DFT results

With transition-state theory on HSE06-D3(BJ)//r2SCAN+rVV10, we obtain for the reaction [C4H9S]* + HfCl4 → Cl* + [C4H9S]HfCl3 at a full inhibitor layer of butanethiol (bound by BuSH + NH2* → C4H9S* + NH3; 3.8 per nm²) on aminated monoclinic HfO2(001), with 3.8 bridging NH2 and 3.8 bridging OH per nm² (1.06 nm² cell, gas at 10 Pa) (remark: not checked against measurements; from a constrained structure, not a true saddle; in the adsorbed product the ligand only bridges to the surface; the constraint may raise the top; the slab has a lower form; with estimated vibrations) a base-10 logarithm of the per-site net rate in s⁻¹ at 150 °C, assuming no competing reactions of -8.1, a base-10 logarithm of the per-site net rate in s⁻¹ at 250 °C, assuming no competing reactions of -6.7 and a base-10 logarithm of the per-site net rate in s⁻¹ at 350 °C, assuming no competing reactions of -5.8.